Calculated properties

Calculations on a neutral manganese-site vacancy (site 3 of 3) in MnBaO3 (R3m) (30-atom supercell) with optPBE-vdW yield a calculated widest band gap in the vicinity of the Fermi level of 0.379 eV and a calculated highest occupied to lowest unoccupied eigenvalue gap of 0.000 eV.

Calculations on Ti3Ga2N (P4132) with PET-MAD-S 1.6 (machine-learned potential) yield a Hill shear modulus of 89.31 GPa, a Hill-averaged Young's modulus of 217.4 GPa, a second-order elastic constant C11 of 248.6 GPa, a second-order elastic constant C12 of 68.01 GPa, a second-order elastic constant C44 of 88.67 GPa and a Poisson's ratio (Voigt–Reuss–Hill average) of 0.217.

With DFT-PBEsol, we obtain for PtVNb6 (100) (I4/mmm) (4.6 Å thin film) (remark: doubtful) a density of states within about 0.2 eV of the Fermi energy of 1.315 states/eV per atom.

Calculations on Ta substituting for Ca in CaMgLa2 (P4/mmm) (1 in 8) with r²SCAN+SOC yield a substitution energy of 2.33 eV.